* tetragonal CuRuY2C in P4/mmm: r²SCAN plasma frequency ω_p 4.40 eV, v_F,rms 5.68 ×10⁵ m/s, ρ_0λ product 15.1 ×10⁻¹⁶ Ω m², minimum plasma frequency 3.69 eV, maximum Drude plasma frequency 5.56 eV, ρλ product along the best axis 9.86 ×10⁻¹⁶ Ω m²
* tetragonal PtMgSc2 in P4/mmm: r²SCAN plasma frequency ω_p 4.30 eV, v_F,rms 5.14 ×10⁵ m/s, ρ_0λ product 14.3 ×10⁻¹⁶ Ω m², minimum plasma frequency 3.33 eV, maximum Drude plasma frequency 4.70 eV, ρλ product along the best axis 12.1 ×10⁻¹⁶ Ω m²
* tetragonal Zn8Cu4Y in I4/mmm: r²SCAN plasma frequency ω_p 4.94 eV, v_F,rms 5.63 ×10⁵ m/s, ρ_0λ product 12.3 ×10⁻¹⁶ Ω m², minimum plasma frequency 4.81 eV, maximum Drude plasma frequency 5.19 eV, ρλ product along the best axis 11.3 ×10⁻¹⁶ Ω m²
* Sr2Pd6GaSi in C2/m: r²SCAN plasma frequency ω_p 3.40 eV, v_F,rms 5.32 ×10⁵ m/s, ρ_0λ product 24.9 ×10⁻¹⁶ Ω m², minimum plasma frequency 3.11 eV, maximum Drude plasma frequency 3.85 eV, ρλ product along the best axis 19.9 ×10⁻¹⁶ Ω m²
* tetragonal YSc2CBi in P4/mmm: r²SCAN plasma frequency ω_p 4.15 eV, v_F,rms 4.52 ×10⁵ m/s, ρ_0λ product 13.4 ×10⁻¹⁶ Ω m², minimum plasma frequency 4.10 eV, maximum Drude plasma frequency 4.25 eV, ρλ product along the best axis 12.6 ×10⁻¹⁶ Ω m²
* rhombohedral AuRh3Y2 in R-3m: r²SCAN plasma frequency ω_p 4.00 eV, v_F,rms 3.92 ×10⁵ m/s, ρ_0λ product 12.9 ×10⁻¹⁶ Ω m², minimum plasma frequency 3.85 eV, maximum Drude plasma frequency 4.28 eV, ρλ product along the best axis 11.5 ×10⁻¹⁶ Ω m²
* CeScSi-type TiGdGe: r²SCAN plasma frequency ω_p 2.52 eV, v_F,rms 3.99 ×10⁵ m/s, ρ_0λ product 32.9 ×10⁻¹⁶ Ω m², minimum plasma frequency 1.71 eV, maximum Drude plasma frequency 2.84 eV, ρλ product along the best axis 25.9 ×10⁻¹⁶ Ω m²
* orthorhombic Pt2NiW in Pmmm: r²SCAN plasma frequency ω_p 6.03 eV, v_F,rms 5.36 ×10⁵ m/s, ρ_0λ product 7.65 ×10⁻¹⁶ Ω m², minimum plasma frequency 5.04 eV, maximum Drude plasma frequency 7.33 eV, ρλ product along the best axis 5.44 ×10⁻¹⁶ Ω m²
* monoclinic Sc3SiTe2 in C2/m: r²SCAN plasma frequency ω_p 3.19 eV, v_F,rms 4.62 ×10⁵ m/s, ρ_0λ product 23.3 ×10⁻¹⁶ Ω m², minimum plasma frequency 2.66 eV, maximum Drude plasma frequency 3.46 eV, ρλ product along the best axis 20.1 ×10⁻¹⁶ Ω m²
* tetragonal Ir4NiY2P3 in P-4m2: r²SCAN plasma frequency ω_p 2.12 eV, v_F,rms 3.23 ×10⁵ m/s, ρ_0λ product 37.7 ×10⁻¹⁶ Ω m², minimum plasma frequency 1.14 eV, maximum Drude plasma frequency 2.46 eV, ρλ product along the best axis 28.1 ×10⁻¹⁶ Ω m²
* monoclinic Sc6SiAs2Se3 in C2/m: r²SCAN plasma frequency ω_p 3.99 eV, v_F,rms 6.27 ×10⁵ m/s, ρ_0λ product 20.0 ×10⁻¹⁶ Ω m², minimum plasma frequency 3.71 eV, maximum Drude plasma frequency 4.15 eV, ρλ product along the best axis 18.7 ×10⁻¹⁶ Ω m²
* NiAs-type iron monoantimonide in P63/mmc: r²SCAN plasma frequency ω_p 2.36 eV, v_F,rms 2.77 ×10⁵ m/s, ρ_0λ product 26.8 ×10⁻¹⁶ Ω m², minimum plasma frequency 2.16 eV, maximum Drude plasma frequency 2.45 eV, ρλ product along the best axis 25.2 ×10⁻¹⁶ Ω m²
* V2GeC in P63/mmc: r²SCAN plasma frequency ω_p 4.21 eV, v_F,rms 3.54 ×10⁵ m/s, ρ_0λ product 11.5 ×10⁻¹⁶ Ω m², minimum plasma frequency 4.19 eV, maximum Drude plasma frequency 4.26 eV, ρλ product along the best axis 10.8 ×10⁻¹⁶ Ω m²
* monoclinic Au6Ag2Pt in C2/m: r²SCAN plasma frequency ω_p 7.13 eV, v_F,rms 10.9 ×10⁵ m/s, ρ_0λ product 10.9 ×10⁻¹⁶ Ω m², minimum plasma frequency 6.49 eV, maximum Drude plasma frequency 7.44 eV, ρλ product along the best axis 9.93 ×10⁻¹⁶ Ω m²
* trigonal MnHf2 in P-3m1: r²SCAN plasma frequency ω_p 1.55 eV, v_F,rms 2.28 ×10⁵ m/s, ρ_0λ product 51.2 ×10⁻¹⁶ Ω m², minimum plasma frequency 1.42 eV, maximum Drude plasma frequency 1.61 eV, ρλ product along the best axis 47.4 ×10⁻¹⁶ Ω m²
* tetragonal Pd2Y2Ca in P4/mbm: r²SCAN plasma frequency ω_p 3.09 eV, v_F,rms 3.12 ×10⁵ m/s, ρ_0λ product 17.4 ×10⁻¹⁶ Ω m², minimum plasma frequency 2.97 eV, maximum Drude plasma frequency 3.31 eV, ρλ product along the best axis 15.2 ×10⁻¹⁶ Ω m²
* tetragonal ordered Sr0.2Ca0.8Au in P4/mmm: r²SCAN plasma frequency ω_p 5.93 eV, v_F,rms 7.08 ×10⁵ m/s, ρ_0λ product 11.1 ×10⁻¹⁶ Ω m², minimum plasma frequency 5.81 eV, maximum Drude plasma frequency 5.99 eV, ρλ product along the best axis 10.7 ×10⁻¹⁶ Ω m²
* Sr3Pd3Zn2 in Cmcm: r²SCAN plasma frequency ω_p 3.28 eV, v_F,rms 4.93 ×10⁵ m/s, ρ_0λ product 24.4 ×10⁻¹⁶ Ω m², minimum plasma frequency 2.53 eV, maximum Drude plasma frequency 3.82 eV, ρλ product along the best axis 19.0 ×10⁻¹⁶ Ω m²
* rhombohedral PdY8Te4Se3 in R-3m: r2SCAN+rVV10 plasma frequency ω_p 2.27 eV, v_F,rms 3.72 ×10⁵ m/s, ρ_0λ product 39.6 ×10⁻¹⁶ Ω m², minimum plasma frequency 2.23 eV, maximum Drude plasma frequency 2.36 eV, ρλ product along the best axis 35.8 ×10⁻¹⁶ Ω m²
* monoclinic V4HgO10 in C2/m: r2SCAN+U plasma frequency ω_p 1.20 eV, v_F,rms 3.09 ×10⁵ m/s, ρ_0λ product 105 ×10⁻¹⁶ Ω m², minimum plasma frequency 0.02 eV, maximum Drude plasma frequency 2.08 eV, ρλ product along the best axis 35.0 ×10⁻¹⁶ Ω m²
* tetragonal Sn4Zn3ScBa2 in P-4m2: r²SCAN plasma frequency ω_p 3.78 eV, v_F,rms 6.98 ×10⁵ m/s, ρ_0λ product 29.7 ×10⁻¹⁶ Ω m², minimum plasma frequency 1.28 eV, maximum Drude plasma frequency 4.54 eV, ρλ product along the best axis 22.0 ×10⁻¹⁶ Ω m²
* ScRh3Si2 in Imma: r²SCAN plasma frequency ω_p 2.64 eV, v_F,rms 4.65 ×10⁵ m/s, ρ_0λ product 36.4 ×10⁻¹⁶ Ω m², minimum plasma frequency 1.77 eV, maximum Drude plasma frequency 3.82 eV, ρλ product along the best axis 20.4 ×10⁻¹⁶ Ω m²
* orthorhombic TlMg5Sc6 in Cmmm: r²SCAN plasma frequency ω_p 2.58 eV, v_F,rms 2.77 ×10⁵ m/s, ρ_0λ product 22.6 ×10⁻¹⁶ Ω m², minimum plasma frequency 2.39 eV, maximum Drude plasma frequency 2.90 eV, ρλ product along the best axis 18.1 ×10⁻¹⁶ Ω m²
* rhombohedral Cu9ZrMg2 in R-3m: r²SCAN plasma frequency ω_p 4.22 eV, v_F,rms 4.14 ×10⁵ m/s, ρ_0λ product 12.7 ×10⁻¹⁶ Ω m², minimum plasma frequency 4.07 eV, maximum Drude plasma frequency 4.49 eV, ρλ product along the best axis 10.8 ×10⁻¹⁶ Ω m²
* La3Y4 in I4/mmm: r²SCAN plasma frequency ω_p 2.59 eV, v_F,rms 3.14 ×10⁵ m/s, ρ_0λ product 24.5 ×10⁻¹⁶ Ω m², minimum plasma frequency 0.81 eV, maximum Drude plasma frequency 3.12 eV, ρλ product along the best axis 16.9 ×10⁻¹⁶ Ω m²
* cubic ZnCoFeTa in F-43m: r²SCAN plasma frequency ω_p 2.53 eV, v_F,rms 2.72 ×10⁵ m/s, ρ_0λ product 22.9 ×10⁻¹⁶ Ω m²
* Sc2Cu4Zn3 in C2/m: r²SCAN plasma frequency ω_p 4.47 eV, v_F,rms 4.87 ×10⁵ m/s, ρ_0λ product 12.8 ×10⁻¹⁶ Ω m², minimum plasma frequency 4.02 eV, maximum Drude plasma frequency 4.79 eV, ρλ product along the best axis 11.3 ×10⁻¹⁶ Ω m²
* tetragonal Ni12Co3Cr in P4/mmm: r²SCAN plasma frequency ω_p 4.21 eV, v_F,rms 2.66 ×10⁵ m/s, ρ_0λ product 9.55 ×10⁻¹⁶ Ω m², minimum plasma frequency 3.34 eV, maximum Drude plasma frequency 4.59 eV, ρλ product along the best axis 7.78 ×10⁻¹⁶ Ω m²
* tetragonal V2CaAs2 in I4/mmm: r²SCAN plasma frequency ω_p 3.04 eV, v_F,rms 3.44 ×10⁵ m/s, ρ_0λ product 20.7 ×10⁻¹⁶ Ω m², minimum plasma frequency 1.49 eV, maximum Drude plasma frequency 3.57 eV, ρλ product along the best axis 15.6 ×10⁻¹⁶ Ω m²
* tetragonal Ga9Sc2Ca in P4/mmm: r²SCAN plasma frequency ω_p 6.13 eV, v_F,rms 7.95 ×10⁵ m/s, ρ_0λ product 11.3 ×10⁻¹⁶ Ω m², minimum plasma frequency 6.11 eV, maximum Drude plasma frequency 6.18 eV, ρλ product along the best axis 11.3 ×10⁻¹⁶ Ω m²
* rhombohedral AlZnAu4Sc2 in R-3m: r²SCAN plasma frequency ω_p 5.37 eV, v_F,rms 6.50 ×10⁵ m/s, ρ_0λ product 12.1 ×10⁻¹⁶ Ω m², minimum plasma frequency 5.30 eV, maximum Drude plasma frequency 5.50 eV, ρλ product along the best axis 11.8 ×10⁻¹⁶ Ω m²
* orthorhombic AgLa3O in Pnma: r2SCAN+rVV10 plasma frequency ω_p 2.00 eV, v_F,rms 2.47 ×10⁵ m/s, ρ_0λ product 32.1 ×10⁻¹⁶ Ω m², minimum plasma frequency 1.83 eV, maximum Drude plasma frequency 2.17 eV, ρλ product along the best axis 28.0 ×10⁻¹⁶ Ω m²